DFT results

At the r2SCAN ΔSCF on r2SCAN+rVV10 geometries level, a surface Co atom (bonded to 6 Si, and to O and Mo of the adsorbate; 0.5 Å below the adsorbate-free surface's top heavy atom; one of 2 alike) beside intact adsorbed MoO2Cl2 on uncovered (111) face of CoSi₂ with a terminal silicon–cobalt–silicon trilayer (coverage = 0.91/nm2) (remark: its lab check passed, but had no case like this; partly dissociated, with a bond stretched by over 18%) shows a Co 2p3/2 BE shift from the substrate signal of -0.06 eV, an initial-state Co 2p3/2 chemical shift referenced to the substrate signal of 0.17 eV and a Co 2p3/2 final-state shift vs. the substrate line of -0.23 eV.
According to rev-vdW-DF2 on r2SCAN+rVV10 geometries, Co adatom on a free-standing 1H-MoSe₂ monolayer with a V_Se2 column vacancy (top and bottom Se of the same column missing) (remark: not checked against measurements; assumes that the spin changes freely; leaving the opening costs more) has an energy barrier for passing through the monolayer from the landing site of 0.71 eV.
According to r2SCAN+rVV10//rev-vdW-DF2, the CCCC_ad → CCC_ad + Cad step on the Si-terminated IrSi(011) slab (bulk cell with b < a < c) (remark: the same calculation in rev-vdW-DF2 missed its lab check; the barrier may be too low, as DFT didn't follow the whole path) has an activation barrier relative to the adsorbed reactant of 1.90 eV.
According to hybrid DFT (HSE06), oxygen vacancy in 2:1:2 amorphous In-Ga-Zn oxide (In:Ga:Zn cation ratio) (mean across samples, EF at CBM, reservoir ½O₂) (remark: a learned potential made the glass; not checked against measurements) has a minimum formation energy among the sites for charge +2 of 1.73 eV and a minimum formation energy among the sites for charge 0 of 2.29 eV.
According to r2SCAN+rVV10, a free-standing (110) film of 8 cation layers cut from zinc blende (F-43m) GaN (bare slab, Miller indices for a 4.5 × 4.5 × 4.5 Å cell) (remark: not checked against measurements) has a surface stress component parallel to the 3.18 Å lattice vector (positive = tensile) of -1.00 N/m, an in-plane surface stress normal to the 3.18 Å lattice vector (positive = tensile) of -0.10 N/m and an unsigned shear surface stress along the cell's 3.18 Å side of 0.00 N/m.
According to ωB97M(2) with measured sublimation enthalpies, the reaction MoCl₄(g) + 4/3 NH₃(g) → Mo(s) + 2/3 N₂(g) + 4 HCl(g) (remark: the same calculation in ωB97M-V missed its lab check) has an enthalpy change of the reaction at 298 K of 0.32 eV.
According to DFT (r2SCAN), Pbcn HfO₂ with Si on 6.25% of the cation sublattice and 1.56% of the O sublattice vacant, uncompensated (fully relaxed, single Hf₃₀Si₂O₆₃ SQS) (remark: not checked against measurements) has a total energy relative to the ferroelectric orthorhombic phase (Pca21) of 19.3 meV per formula unit.
At the RPBE level, W (Im3̄m, No. 229) (uniaxial tension along [111] superimposed on a constant hydrostatic pressure of 4 GPa, other stress components relaxed, stress and strain relative to the hydrostatic state) (remark: not checked against measurements) shows an ideal tensile strength (first maximum of the true stress) of 40.4 GPa and an engineering strain at the peak of the tensile stress–strain curve of 25 %.
At the rev-vdW-DF2 level, TiHI₃/γ-TiAl(110) (Al-terminated) shows an adsorbate net charge from Bader charge analysis of -1.39 e, a work function change upon adsorption at one adsorbate per 1.37 nm² of 0.35 eV and a highest adsorbate normal-mode frequency (harmonic approximation) of 1342 cm-1.
At the r2SCAN-D4//PBE0-D3(BJ) level, the gas-phase reaction La(dmap)3 → La(dmap)2 + dmap (dmap: 1-dimethylamino-2-propoxo) (remark: not checked against measurements; the functionals disagree widely) shows a bond dissociation enthalpy at 298 K of 469.8 kJ/mol.
At the DFT (r2SCAN) level, an O atom (bonded to 1 In, 1 Ga and 2 Zn at 1.86 to 2.24 Å) in amorphous In-Ga-Zn oxide (In:Ga:Zn = 1:1:2) (defect-free, quenched sample 5) (remark: such values missed their lab check; a learned potential made the glass) shows an oxygen-17 quadrupolar coupling C_Q of 3.46 MHz and a quadrupolar asymmetry parameter ηQ of 0.79.
According to transition-state theory on HSE06-D3(BJ)//r2SCAN+rVV10 with a CCSD(T) cluster correction, the reaction Ge2H6(g) → Ge2H5* + H* (dissociative adsorption) at two bonded surface atoms (bare Si and bare Si) on otherwise H-covered Si(110) (1.25 nm² cell) (remark: r2SCAN+rVV10 missed its lab check on barriers) has a log rate (base 10, s⁻¹ per free site) with the gas at 1 Torr as the initial state, at 400 °C of 1.2, a log rate (base 10, s⁻¹ per free site) with the gas at 1 Torr as the initial state, at 600 °C of 1.3, a log rate (base 10, s⁻¹ per free site) with the gas at 1 Torr as the initial state, at 800 °C of 1.5, a log rate (base 10, s⁻¹ per free site) with the gas at 1 Torr as the initial state, at 1000 °C of 1.6, a log10[k(400 °C)/s⁻¹], starting from the adsorbed state of 8.9 and a log10[k(600 °C)/s⁻¹], starting from the adsorbed state of 9.8.
According to B2GP-PLYP-D3(BJ)//ωB97X-D3(BJ), the gas-phase dissociative ionization e⁻ + SnF2Cl2 → SnFCl2⁺ + F + 2 e⁻ (remark: not checked against measurements) has an Eth (thermochemical, 0 K) of 13.60 eV.
At the harmonic transition-state theory on optB88-vdW//rev-vdW-DF2 level, the reaction RhCl(PF₃)₂* + Zn* → Rh(PF₃)₂* + ZnCl* on the Rh(111) surface (remark: the same calculation in rev-vdW-DF2 missed its lab check on barriers; the saddle is only one stage's, and another may be higher; DFT didn't follow the whole path) shows a log10 of the site-normalized forward rate constant in s⁻¹ at unit coverages, 200 °C of 12.4, a log10 of the site-normalized forward rate constant in s⁻¹ at unit coverages, 300 °C of 12.4, a log10 of the site-normalized forward rate constant in s⁻¹ at unit coverages, 400 °C of 12.5 and a 300 °C reverse rate constant per site at unit coverages, log10(k/s⁻¹) of 12.3.
According to hybrid DFT (HSE06), an interstitial H atom near the interface of a Si₃N₄ layer on Si(001) (d = 4.3 Å from interface 2 into a-Si₃N₄, bonding: 1 N (q = +1), 1 Si (q = -1)) (remark: one site in one model; one charge is only metastable; this method missed its lab check) has a 0/-1 trap level above the valence band edge of amorphous Si₃N₄ of 0.84 eV and a (0/-1) charge transition level below the CBM of amorphous Si₃N₄ of 3.61 eV.
According to r2SCAN-D4//ωB97X-D3(BJ), the gas-phase dissociative ionization e⁻ + ZnCl2(C2H4) → ZnCl2 + C2H4⁺ + 2 e⁻ (remark: not checked against measurements) has an Eth (thermochemical, 0 K) of 10.54 eV.
At the ωB97M-V//ωB97X-D3(BJ) level, gaseous AlHMeCl (name: chlorohydrido(methyl)aluminium) shows a C 2p character of the orbital vacated on vertical ionization of 38 %, a Cl 3p character of the orbital vacated on vertical ionization of 26 %, a H 1s character of the orbital vacated on vertical ionization of 25 %, an Al 3p character of the orbital vacated on vertical ionization of 6 % and a √⟨r²⟩ of the orbital emptied upon vertical ionization of 2.0 Å.
At the r2SCAN on r2SCAN+rVV10 geometries level, reacted PH3 (split into PH2 (on Si and Ti) and H (on Si and Ti)) on TiSi₂(001) (Strukturbericht C54, clean surface) (coverage = 0.64/nm2) (remark: the thin slab distorts; the surface is metastable, as it has a lower form; other products may be lower) shows an electron work function (EWF) with adsorbate of 3.73 eV.
According to hybrid DFT (HSE06), O on As's site with added H near the interface of Al2O3 on As-terminated In0.5Ga0.5As(001) (distance from interface 1 4.4 Å, within In₀.₅Ga₀.₅As, upper (001) face ending in As and adjoining Al₂O₃) (remark: one site in one model; its depth differs with its charge; this method missed its lab check) has a +2/0 CTL relative to the In₀.₅Ga₀.₅As VBM of 0.26 eV.
At the RPBE//r2SCAN+rVV10 level, the etch step *RuO2F + *F → RuO2F2(g) (the Ru is an adatom, and takes F from the terrace) on Ru(0001) + 1.0 F nm⁻² (terrace) (1.01 nm² slab cell) (remark: not checked against measurements; a higher saddle may lie on the way) shows a kinetic barrier of 0.23 eV and an effective activation energy Ea,eff (largest uphill climb from any state to a later one, desorption included) of 3.24 eV.
At the r2SCAN on HSE06 geometries level, the complex formed by a C monovacancy and O replacing C (VC–OC) in 3C-SiC (3C polytype, charge +1, spin 1/2, about Cs symmetry, nucleus: Si with 2 C at 2.02 Å and 3 Si at 2.35 to 2.63 Å, 2.63 Å from the atom with the most spin) shows a ∫(ρ↑ − ρ↓) dV over the atom's Voronoi cell of 0.099 electrons.
At the HSE06 ΔSCF on r2SCAN+rVV10 geometries level, a Si atom (in C3H10NSi; bonded to N and 3 C) of reacted SiMe3(NHSiMe3) (split into C3H9Si (on O) and C3H10NSi (on Hf)) on pristine (1̄11) facet of m-HfO₂ (coverage = 0.76/nm2) (remark: its lab check passed, but had no case like this; other products may be lower) shows an EB(Si 2p3/2) (adsorbate-free surface E_vac = 0, calibrated to one experimental line) of 105.16 eV.
According to CCSD(T)//PBE0-D3(BJ), the gas-phase reaction HfCl3(acac) → HfCl2(acac) + Cl (acac: acetylacetonato) (remark: not checked against measurements) has a bond dissociation enthalpy at 298 K of 412.1 kJ/mol.
According to DFT (r2SCAN), antipolar orthorhombic (Pbca) HfO2 with Mg on 3.12% of the cation sites and compensating vacancies on 1.56% of the O sites (clamped to the polar phase's (111) plane at +2% biaxial strain, in its own lowest orientation, one quasi-random Hf31MgO63 cell) (remark: not checked against measurements) has a total energy difference with respect to the Pca2_1 ferroelectric film of 0.2 meV per formula unit.
According to r2SCAN-D4//ωB97X-D3(BJ), the gas-phase reaction MoCl5 + Si(OH)2(OSiH3)2 → Mo(OSi(OH)(OSiH3)2)Cl4 + HCl (second reactant: a molecular model of a geminal silanol; surface modeled: silica) (remark: not checked against measurements) has an enthalpy barrier at 298 K with respect to the free reactants on the doublet potential energy surface of -14.8 kJ/mol.
At the r2SCAN-D4//PBE0-D3(BJ) level, the gas-phase reaction ZnCl(OSiH3) → Zn(OSiH3) + Cl shows a bond dissociation enthalpy at 298 K of 431.3 kJ/mol.
At the DFT (PBEsol) level, randomly distributed O interstitials in Al3 Zr1 (I4/mmm, No. 139) (D0₂₃-type, 5.8 for every 100 host lattice sites) shows a DOS at EF of 0.31 states/(eV atom).
At the rev-vdW-DF2 level, solid Hf(C6H7N2)2(NMe2)2 (C6H7N2 has SMILES CN=c1cccc[n-]1) (molecular crystal, space group Fdd2, 2 formula units per primitive cell, hypothetical packing copied from the Ti analogue) shows a calculated density of 1.746 g/cm3, a shortest lattice parameter of 8.665 Å, a second largest of the lattice parameters a, b and c of 13.495 Å and a largest unit cell dimension of 31.297 Å.
According to DLPNO-CCSD(T)/CBS//B3LYP-D4 plus ωB97M-V/SMD solvation, the aqueous-phase reaction between H₂O₂ and Ge(OH)₄ forming H₂O and Ge(OH)₃(OOH) (in pure water, 1 M undissociated molecules, continuum solvation only) (remark: checked against only a few measurements) has a ΔG at 25 °C of 19.6 kJ/mol.
At the transition-state theory on r2SCAN on r2SCAN+rVV10 geometries level, one CH4 molecule in a-SiCN:H (21 at.% H, Si₄₆N₃₂C₂₆H₂₈) (remark: not checked against measurements; the glass is a bond-switching model; for the intact gas, which may also react with the glass; uncertain by an order of magnitude or more; a real film may be far more permeable) shows a base-10 logarithm of the dilute-gas permeability P in mol/(m s Pa) at 25 °C, median across 5 cells of -72.3, a base-10 logarithm of the dilute-gas permeability P in mol/(m s Pa) at 200 °C, median across 5 cells of -51.4 and a base-10 logarithm of the dilute-gas permeability P in mol/(m s Pa) at 400 °C, median across 5 cells of -40.8.
According to DFT (PBEsol), cleavage through a sheet of Pd on Co sites in the (0001) plane of Co (P63/mmc) (4.78 Pd per nm² or 1 per 4 primitive cells of the plane, neutral cell, cut between atomic planes 1.98 Å apart) has a max. atomic magnetic moment (rigid opening displacement δ = 0.25 Å) of 1.73 μB, a max. atomic magnetic moment (rigid opening displacement δ = 0.45 Å) of 1.76 μB, a max. atomic magnetic moment (rigid opening displacement δ = 0.52 Å) of 1.77 μB, a max. atomic magnetic moment (rigid opening displacement δ = 0.65 Å) of 1.78 μB, a max. atomic magnetic moment (rigid opening displacement δ = 0.9 Å) of 1.79 μB and a max. atomic magnetic moment (rigid opening displacement δ = 1.4 Å) of 1.79 μB.
At the a collision-limit estimate on CCSD(T)//PBE0-D3(BJ) level, the gas-phase reaction BH2F → BH2 + F (remark: not checked against measurements) shows a log10 of the upper limit to the high-pressure-limit rate constant (s⁻¹) at 200 °C of -60.7, a log10 of the upper limit to the high-pressure-limit rate constant (s⁻¹) at 300 °C of -47.1 and a log10 of the upper limit to the high-pressure-limit rate constant (s⁻¹) at 400 °C of -37.6.